Computed values

r²SCAN+rVV10 gives CdZnSi$_{2}$As$_{4}$ (I-4) a formation energy from the elements of -0.22 eV atom⁻¹. r2SCAN gives G-phase Hf$_{6}$Ni$_{16}$Ge$_{7}$ a formation energy from the elements of -0.60 eV atom⁻¹.